DFT results

We ran LAK + Landauer transport on the fcc Cu Σ9 (114)[1-10] symmetrical tilt grain boundary containing Al (Cu-site substitution, solute areal density 3.69 nm⁻²) (remark: the same calculation in r2SCAN missed its lab check on pure metals' clean boundaries; a lower structure may exist; may not be converged) and found that its ΔγGB (specific resistance change from the clean GB) is 0.085 fΩ m², its RA product is 0.207 fΩ m², its mean electron reflectivity is 18.9 % and its specific Landauer conductance (per unit area) is 0.9159 ×10¹⁵ S/m². When the symmetric Σ17 (530)[001] tilt boundary in bcc Mo with P atoms at the interface (solute in interstitial positions, 1.15 per nm² of boundary area) is calculated with LAK + Landauer transport (remark: the same calculation in r2SCAN missed its lab check on pure metals' clean boundaries; may not be converged), the ΔγGB (specific resistance change from the clean GB) is -0.042 fΩ m², the RA product is 0.895 fΩ m², the mean electron reflectivity is 50.8 % and the specific Landauer conductance (per unit area) is 0.5681 ×10¹⁵ S/m².